Calculated properties

Q: What does DFT (r2SCAN) give for Sc-site Zr in CoSc2Mg [#123] (site fraction 1/16)?
A: The energy of substitution is 0.3 eV.

Task: estimate the DFT (r2SCAN) result for the (010) surface of PtSn4-type Sn4Ir (11.5 Å thick layer).
Answer: density of states N(E) averaged over approximately E_F ± 0.2 eV 0.437 states/eV per atom